Simulation summary

Formula & System & Method & Remark & NQCC C_Q for ¹⁷O [MHz] \\
\hline
low-density non-crystalline InGaZnO$_4$ (mass density 5.24 g/cm³) & O atom (bonded to 1 In and 2 Ga; 3.73 Å from the defect) at an O vacancy (charge 0; the missing O was bonded to 1 In, 1 Ga and 2 Zn; nearest metals Ga at 1.5 Å, In at 1.9 Å, Zn at 2.4 Å, Zn at 2.5 Å and Zn at 3.6 Å) & LAK on r2SCAN geometries & such values missed their lab check; a learned potential made the glass & 3.11 \\